RPBE//rev-vdW-DF2 gives atomic Pt adsorbed on Si-terminated PtSi(011) (axes b < a < c) precovered with 15.8 Si per nm² (simulation cell of 1.58 nm² in the surface plane) (remark: the same calculation in rev-vdW-DF2 missed its lab check on clean surfaces; the surface itself rearranges; the search may have missed a lower arrangement of the layer) a formation energy (against Pt(s)) of -1.09 eV and a change in adsorption energy from the clean surface (positive if weaker) of -1.51 eV.
r2SCAN+rVV10//rev-vdW-DF2 predicts that adsorbed Rh(CH$_{3}$)(PF$_{3}$)$_{2}$ on Rh(100) (remark: the same calculation in rev-vdW-DF2 missed its lab check; a bond is so stretched that an adsorbate may be little more than its pieces) has a formation energy (against Rh(s), CH4(g), HF(g), PH3(g) and H2(g)) of -6.08 eV.
rev-vdW-DF2 predicts that CHCHCC on the (001) face of Al/Cu-terminated η2-CuAl in the b < c < a setting (remark: this method missed its lab check) has a formation energy (against CH4(g) and H2(g)) of 6.09 eV.
r2SCAN+rVV10//rev-vdW-DF2 predicts that Al(CH3)3Cl adsorbed on Al/Ru-terminated RuAl(110) (remark: the same calculation in rev-vdW-DF2 missed its lab check; some starts fell apart, so it may be short-lived; the slab's lower magnetic state isn't used) has a formation energy (against Al(s), CH4(g), HCl(g) and H2(g)) of -0.48 eV.
RPBE//rev-vdW-DF2 gives CH$_{2}$ surface species on a Ni$_{2}$Al$_{3}$(10$\bar{1}$1) slab with aluminum termination (remark: the same calculation in rev-vdW-DF2 missed its lab check) a formation energy (against CH4(g) and H2(g)) of 0.48 eV.
HSE06 gives an As vacancy near the Al$_{2}$O$_{3}$/In-terminated InAs(001) interface (8.2 Å into the InAs from interface 2, the lower cation-terminated (001) face of InAs against Al2O3, at a site bonded to 4 In, Fermi level at the VBM of InAs, against grey As) (remark: one site in one model; a charge may be bound only by the small cell; not checked against measurements) a formation energy (charge -2) of 4.60 eV.
r²SCAN predicts that interstitial H near the interfaces of the HfO$_{2}$/SiO$_{2}$ stack on Si(001) (2.8 Å into the amorphous SiO2 from interface 3, the second interface of SiO2 with HfO2, bonded to 1 O at charge +1, bonded to 1 Si at charge -1, Fermi level at the VBM of Si, against H2 molecules) (remark: one site in one model; not checked against measurements) has a formation energy (charge +1) of 0.25 eV.
HSE06 (relaxed in HSE06) predicts that F interstitial defect in amorphous In$_{2}$O$_{3}$ (site where it relaxes to a fluoride ion in the -1 charge state, d(F–In) = 2.30, 2.33, 2.35 Å, E$_{F}$ = E$_{C}$, μ_F = ½E(F$_{2}$)) (remark: a learned potential made the glass; not checked against measurements; one site in one model) has a formation energy (charge -1) of -2.59 eV.
optB88-vdW//rev-vdW-DF2 predicts that adsorbed cyclo[CCHCHCHCH] on ScSi(010) with Sc/Si termination (lattice axes ordered c < a < b) (remark: the same calculation in rev-vdW-DF2 missed its lab check) has a formation energy (against CH4(g) and H2(g)) of 4.66 eV.
r²SCAN predicts that interstitial O near the interface of amorphous HfO2 on amorphous InGaZn4O7 (0.5 Å into the amorphous InGaZn4O7 from interface 1, bonded to 2 O at charge +2, bonded to 2 Hf + 1 Zn at charge -2, Fermi level at the VBM of amorphous InGaZn4O7, against O2 molecules) (remark: one site in one model; the defect moves or rebonds away from this site; not checked against measurements) has a formation energy (charge 0) of 0.33 eV and a formation energy (charge -1) of 1.32 eV.
HSE06 gives Zn_Si defect near the interface between amorphous SiO$_{2}$ and the amorphous InGaZnO$_{4}$ beneath it (2.3 Å into the amorphous SiO2 from interface 1, at a site bonded to 4 O, Fermi level at the VBM of amorphous InGaZnO4, against hcp Zn and Si) (remark: one site in one model; a hybrid's energy for a metal is a doubtful reference; not checked against measurements) a formation energy (charge -1) of 10.36 eV and a formation energy (charge -2) of 13.10 eV.
r²SCAN gives V_O near the GeO$_{2}$/Ge(001) interface (0.9 Å into the amorphous GeO$_{2}$ from interface 2, site bonded to 2 Ge, E$_{F}$ at the VBM of Ge, vs. O$_{2}$ molecules) (remark: one site in one model; not checked against measurements) a formation energy (charge +1) of 5.09 eV, a formation energy (charge 0) of 3.19 eV, a formation energy (charge -1) of 4.73 eV and a formation energy (charge -2) of 5.14 eV.
HISS predicts that Ta_Hf defect near the interface between amorphous HfO$_{2}$ and the amorphous SiO$_{2}$ beneath it (0.1 Å into the amorphous HfO2 from interface 2, at a site bonded to 7 O, Fermi level at the VBM of amorphous HfO2, against bcc Ta and hcp Hf) (remark: one site in one model; includes a wider rearrangement of the stack; not converged with the cell's size; a hybrid's energy for a metal is a doubtful reference; not checked against measurements) has a formation energy (charge -2) of 13.36 eV, a formation energy (charge -3) of 18.58 eV and a formation energy (charge -4) of 25.05 eV.
optB88-vdW//rev-vdW-DF2 predicts that CH3CH2O adsorbed on Ru(0001) precovered with 5.9 Cl per nm² (1.02 nm² cell) (remark: the same calculation in rev-vdW-DF2 missed its lab check on clean surfaces) has a formation energy (against CH4(g), H2O(g) and H2(g)) of 0.97 eV and a change in adsorption energy from the clean surface (positive if weaker) of 0.35 eV.
HSE06 predicts that P-for-In substitution near the interface of pseudomorphic In$_{0.5}$Ga$_{0.5}$As on InP(001) (1.0 Å into the InP from interface 1, at a site bonded to 2 As + 2 P, Fermi level at the VBM of In0.5Ga0.5As, against black P and tetragonal In) (remark: one site in one model; a hybrid's energy for a metal is a doubtful reference; not checked against measurements) has a formation energy (charge +2) of 1.70 eV, a formation energy (charge +1) of 2.12 eV, a formation energy (charge 0) of 2.70 eV and a formation energy (charge -1) of 3.90 eV.
HISS gives a Si vacancy near the Al$_{2}$O$_{3}$/Si(001) interface (8.6 Å into the Si from interface 2, the lower (001) face of Si against Al2O3, at a site bonded to 4 Si, Fermi level at the VBM of Si, against Si) (remark: one site in one model; not converged with the cell's size; not checked against measurements) a formation energy (charge -3) of 8.59 eV.